Compound  System  Method  Remark  Result
decomposition of surface-bound MoO2Cl2 to surface-bound MoOCl2 and O on Mo(321) already carrying 10.8 O adatoms per nm²  supercell area of 1.11 nm²  harmonic transition-state theory on r2SCAN+rVV10//rev-vdW-DF2  the same calculation in rev-vdW-DF2 missed its lab check on clean surfaces' barriers; the layer rearranges into a higher form than its reference, and a lower one may exist; an adsorbed state may be short-lived; the barrier may be far too high, as the path may not begin at the reactant's lowest pose; the saddle has no imaginary mode on a rigid slab; an earlier saddle may be higher; may be too fast, as any rise to the separated fragments isn't counted  log10 of the rate constant of the forward reaction in s⁻¹ at 200 °C 4.4; log10 of the rate constant of the forward reaction in s⁻¹ at 300 °C 5.9; log10 of the rate constant of the forward reaction in s⁻¹ at 400 °C 6.9
BF* dissociation to B* and F* on the W(110) surface  -  harmonic transition-state theory on rev-vdW-DF2  this method missed its lab check on barriers  log10 of the rate constant of the forward reaction in s⁻¹ at 200 °C -1.9; log10 of the rate constant of the forward reaction in s⁻¹ at 300 °C 0.6; log10 of the rate constant of the forward reaction in s⁻¹ at 400 °C 2.3; log₁₀(k_−1/s⁻¹), reverse step, per site with θ = 1 for each reacting adsorbate, T = 300 °C 4.5
surface step TiCl4* + SiI3* → TiCl3* + SiClI3* on the silicon-terminated (111) face of C54 TiSi2  -  harmonic transition-state theory on r2SCAN+rVV10//rev-vdW-DF2  the same calculation in rev-vdW-DF2 missed its lab check on barriers; further bonds break past the saddle  lg(k_f/s⁻¹) at 200 °C, site-normalised, unit coverages 3.8; lg(k_f/s⁻¹) at 300 °C, site-normalised, unit coverages 5.3; lg(k_f/s⁻¹) at 400 °C, site-normalised, unit coverages 6.4; log₁₀(k_−1/s⁻¹), reverse step, per site with θ = 1 for each reacting adsorbate, T = 300 °C 12.2
NH3* → NH2* + H* on Ru(10-15)  -  harmonic transition-state theory on RPBE//rev-vdW-DF2  -  log10 of the rate constant of the forward reaction in s⁻¹ at 200 °C 3.9; log10 of the rate constant of the forward reaction in s⁻¹ at 300 °C 5.3; log10 of the rate constant of the forward reaction in s⁻¹ at 400 °C 6.4; log₁₀(k_−1/s⁻¹), reverse step, per site with θ = 1 for each reacting adsorbate, T = 300 °C 0.5; log10 of the probability of reaction per surface impingement from the gas at 300 °C -3.1
decomposition of adsorbed Ir(CO)2 to adsorbed Ir(CO) and adsorbed CO on the Ir(111) surface  -  harmonic transition-state theory on RPBE//rev-vdW-DF2  -  log10 of the rate constant of the forward reaction in s⁻¹ at 200 °C 7.8; log10 of the rate constant of the forward reaction in s⁻¹ at 300 °C 8.6; log10 of the rate constant of the forward reaction in s⁻¹ at 400 °C 9.2; log₁₀(k_−1/s⁻¹), reverse step, per site with θ = 1 for each reacting adsorbate, T = 300 °C 9.0
elementary step CHCHCHC* + O* → CCHCHC* + OH* on Rh(211)  -  harmonic transition-state theory on r2SCAN+rVV10//rev-vdW-DF2  the same calculation in rev-vdW-DF2 missed its lab check on barriers; the slab's lower magnetic state isn't used  lg(k_f/s⁻¹) at 200 °C, site-normalised, unit coverages 2.0; lg(k_f/s⁻¹) at 300 °C, site-normalised, unit coverages 4.0; lg(k_f/s⁻¹) at 400 °C, site-normalised, unit coverages 5.3; log₁₀(k_−1/s⁻¹), reverse step, per site with θ = 1 for each reacting adsorbate, T = 300 °C 0.7
reaction TiI4* + SiI3* → TiI3* + SiI4* on Si-terminated TiSi(210) (axes b < c < a)  -  harmonic transition-state theory on rev-vdW-DF2  this method missed its lab check on barriers; an adsorbate has partly split; close to its periodic image, so may depend on the cell's size; a lower path, on which other bonds change too, may exist; a much lower path may exist  lg(k_f/s⁻¹) at 200 °C, site-normalised, unit coverages -14.5; lg(k_f/s⁻¹) at 300 °C, site-normalised, unit coverages -9.9; lg(k_f/s⁻¹) at 400 °C, site-normalised, unit coverages -6.6; log₁₀(k_−1/s⁻¹), reverse step, per site with θ = 1 for each reacting adsorbate, T = 300 °C -9.4
reaction TaCp(CO)4* → TaCp(CO)3* + CO* on Al-terminated Al3Ta(110) precovered with 17.2 Al per nm²  supercell area of 1.86 nm²  harmonic transition-state theory on rev-vdW-DF2  this method missed its lab check on clean surfaces' barriers; may be too fast, as any rise to the separated fragments isn't counted  log10 of the rate constant of the forward reaction in s⁻¹ at 200 °C 5.0; log10 of the rate constant of the forward reaction in s⁻¹ at 300 °C 6.4; log10 of the rate constant of the forward reaction in s⁻¹ at 400 °C 7.5; log10 of the probability of reaction per surface impingement from the gas at 300 °C -7.4
the reaction AlCpCl* → AlCl* + (Cp)* on Al-terminated RuAl(100)  -  harmonic transition-state theory on rev-vdW-DF2  this method missed its lab check on barriers; no saddle, and the path may rise further  log10 of the rate constant of the forward reaction in s⁻¹ at 200 °C 9.5; log10 of the rate constant of the forward reaction in s⁻¹ at 300 °C 9.9; log10 of the rate constant of the forward reaction in s⁻¹ at 400 °C 10.2; log₁₀(k_−1/s⁻¹), reverse step, per site with θ = 1 for each reacting adsorbate, T = 300 °C 9.4
the reaction CO* → C* + O* on Ni/Si-terminated NiSi(111)  -  harmonic transition-state theory on rev-vdW-DF2  this method missed its lab check on barriers  log10 of the rate constant of the forward reaction in s⁻¹ at 200 °C 2.3; log10 of the rate constant of the forward reaction in s⁻¹ at 300 °C 4.0; log10 of the rate constant of the forward reaction in s⁻¹ at 400 °C 5.2; log10 of the probability of reaction per surface impingement from the gas at 300 °C -3.6
reaction Ti(CH3CH(CH3)O)2(NH2)* + H* → Ti(CH3CH(CH3)O)(NH2)* + CH3CH(CH3)OH* on N/Ti-terminated TiN(100)  -  harmonic transition-state theory on r2SCAN+rVV10//rev-vdW-DF2  the same calculation in rev-vdW-DF2 missed its lab check on barriers; the saddle is only one stage's, and another may be higher; DFT didn't follow the whole path  lg(k_f/s⁻¹) at 200 °C, site-normalised, unit coverages -6.5; lg(k_f/s⁻¹) at 300 °C, site-normalised, unit coverages -3.0; lg(k_f/s⁻¹) at 400 °C, site-normalised, unit coverages -0.6; log₁₀(k_−1/s⁻¹), reverse step, per site with θ = 1 for each reacting adsorbate, T = 300 °C 9.7
reaction ZrI2* + H* → ZrI* + HI* on Si-terminated ZrSi2(021) (axes c < a < b)  -  harmonic transition-state theory on RPBE//rev-vdW-DF2  probably too high; only an estimate, as no saddle converged  lg(k_f/s⁻¹) at 200 °C, site-normalised, unit coverages -4.8; lg(k_f/s⁻¹) at 300 °C, site-normalised, unit coverages -1.5; lg(k_f/s⁻¹) at 400 °C, site-normalised, unit coverages 0.8; log₁₀(k_−1/s⁻¹), reverse step, per site with θ = 1 for each reacting adsorbate, T = 300 °C 13.1
the reaction Al(N(CH3)2)F2* → Al(N(CH3)2)F* + F* on Al-terminated γ-TiAl(110)  -  harmonic transition-state theory on rev-vdW-DF2  this method missed its lab check on barriers  log10 of the rate constant of the forward reaction in s⁻¹ at 200 °C 6.3; log10 of the rate constant of the forward reaction in s⁻¹ at 300 °C 7.6; log10 of the rate constant of the forward reaction in s⁻¹ at 400 °C 8.4; log₁₀(k_−1/s⁻¹), reverse step, per site with θ = 1 for each reacting adsorbate, T = 300 °C 11.3; log10 of the probability of reaction per surface impingement from the gas at 300 °C 0.0
Ti(CH3)2* → Ti(CH2)(CH3)* + H* on the Al-terminated Al3Ti(110) surface  -  harmonic transition-state theory on RPBE//rev-vdW-DF2  the barrier may be too low, as DFT didn't follow the whole path  log10 of the rate constant of the forward reaction in s⁻¹ at 200 °C 5.3; log10 of the rate constant of the forward reaction in s⁻¹ at 300 °C 6.6; log10 of the rate constant of the forward reaction in s⁻¹ at 400 °C 7.6; log₁₀(k_−1/s⁻¹), reverse step, per site with θ = 1 for each reacting adsorbate, T = 300 °C 9.9
CH3C(O)CHC(CH2)O* → CH2C(O)CHC(CH2)O* + H* on Ni(111)  -  harmonic transition-state theory on optB88-vdW//rev-vdW-DF2  the same calculation in rev-vdW-DF2 missed its lab check on barriers  log10 of the rate constant of the forward reaction in s⁻¹ at 200 °C 7.0; log10 of the rate constant of the forward reaction in s⁻¹ at 300 °C 8.0; log10 of the rate constant of the forward reaction in s⁻¹ at 400 °C 8.7; log₁₀(k_−1/s⁻¹), reverse step, per site with θ = 1 for each reacting adsorbate, T = 300 °C 8.3
dissociation of Mo(N(CH3)2)* into Mo* and N(CH3)2* on Si-terminated Mo3Si(110)  -  harmonic transition-state theory on RPBE//rev-vdW-DF2  -  log10 of the rate constant of the forward reaction in s⁻¹ at 200 °C 6.3; log10 of the rate constant of the forward reaction in s⁻¹ at 300 °C 7.5; log10 of the rate constant of the forward reaction in s⁻¹ at 400 °C 8.4; log₁₀(k_−1/s⁻¹), reverse step, per site with θ = 1 for each reacting adsorbate, T = 300 °C 12.1